Computed values

crystal & symmetry & experiment & theory & highest phonon at Γ with LO-TO splitting [cm⁻¹] & LO phonon at Γ [cm⁻¹] \\
\hline
cubic boron nitride & F-43m, cubic & zone-centre LO phonon = 162 meV (zincblende, approximate value, Raman spectroscopy) & r²SCAN0 & 1353 & 1353 \\